MgNi4O8 (Imm2) by r²SCAN+U → shear modulus of elasticity 59 GPa, Young's modulus 157 GPa
ordered TiGe₀.₅Si₁.₅ (C222₁), (130) slab by r²SCAN → WF 4.14 eV
Y₁₂SnSi₄S₂₈ (P1) by r²SCAN+rVV10 → atomic volume 21.1 A^3/atom
SrGa4 (I4/mmm), (112) surface by r²SCAN (remark: on (112), N next to Ga, H to Ga and Sr) → NH₃ dissociation barrier relative to the adsorbed molecule at the r2SCAN level 1.76 eV, r²SCAN barrier height Eb for dissociative chemisorption of gaseous NH₃ 1.00 eV, energy of the NH₃ dissociation transition state with the r2SCAN functional 1.003 eV
CdAlBO₄ (Pnma) by r²SCAN+rVV10 → D_calc 5.15 g/cm³, decomposition energy ΔEd (compound minus competing phases) 10 meV atom⁻¹, energy of cohesion 5.77 eV/atom
MnTi2O6 (P42/mnm) by r²SCAN+U → bulk modulus B0 236 GPa
PdCu₅Ga₂ (P4̄m2) by r²SCAN → shear modulus of elasticity 42 GPa, Young's modulus 115 GPa
Zn₈Ta₁₅MoN₃₂ (P1) by r²SCAN → magnetization M 0.00 μ_B/atom